Computed values

Formula	Space group	Theory	Result
NH$_4$Br	No. 215	the Bethe-Salpeter equation (on r2SCAN's bands)	binding energy of the lowest singlet exciton by the Bethe-Salpeter equation 0.544 eV; height of the lowest singlet exciton above the lowest triplet 94.7 meV; best-polarised oscillator strength of the first bright exciton 7.2 per nm³; total oscillator strength of the first bright exciton 7.21 per nm³; separation of the lowest singlet from the first that isn't dark 0.000 meV; height of the first bright exciton above the lowest singlet 0.000 meV
CaSn2O4	Imma	r2SCAN	shear modulus 19 GPa; Young's modulus 53 GPa
WBi$_2$O$_6$	No. 12	DD-RSH-CAM with spin-orbit coupling	calculated excess of the least direct gap over the band gap by DD-RSH-CAM 0.18 eV
Zr$_5$CaBa$_4$O$_{15}$	No. 123	r2SCAN	formation energy -3.56 eV per atom
InLu$_3$S$_6$(131) surface	No. 36	r2SCAN+rVV10	surface energy 0.81 J/m²
Zr$_4$Sc$_5$N$_{10}$	No. 12	r2SCAN, for the best-conducting or the mean polarisation	energy of the lowest plasmon for the best-conducting or the mean polarisation 1.15 eV
Nb$_2$ZrMgO$_8$	No. 3	HSE06	calculated least direct gap 4.87 eV; calculated band gap with spin-orbit coupling 4.87 eV
arsenopyrite-type RuSbTe	P21/c	perturbation theory (r2SCAN)	electronic permittivity, as AMSET was given it 19.9
V$_2$Ti$_2$O$_7$(120) surface	No. 2	r2SCAN	surface energy 1.08 J/m²
ZnMg$_3$O$_4$	No. 221	AMSET without the carriers' screening of phonons (r2SCAN's bands fitted to HSE06's, with spin-orbit coupling)	share of polar phonons in the pure crystal's scattering of holes at 900 K 98 %; ratio of the best axis's peak power factor with holes at 900 K by AMSET to the worst axis's at that doping 1.0; peak power factor with holes at 900 K by AMSET along the best axis 8.6 μW/(cm K²); conductivity with 10¹⁹ holes per cm³ at 900 K by AMSET 5 S/cm; mobility with 10¹⁹ holes per cm³ at 900 K by AMSET 3 cm²/(V s)
AlGaO$_3$	No. 33	r2SCAN	electronic permittivity by r2SCAN 3.43
Nb$_2$ZrC$_2$	No. 160	r2SCAN	formation energy -0.70 eV per atom
GaFe$_7$	No. 123	r2SCAN+rVV10	density 8.14 g/cm³; energy above competing phases 5 meV/atom; cohesive energy 4.76 eV/atom; states at Fermi level 0.53 per eV per atom
Cs$_4$Sb$_2$O$_5$(100) surface	No. 8	r2SCAN+rVV10	surface energy 0.29 J/m²
Co$_8$LiO$_{16}$	No. 2	r2SCAN+U+rVV10	bulk modulus 78 GPa
Pd$_4$GeSb(013) surface	No. 62	r2SCAN	surface energy 1.01 J/m²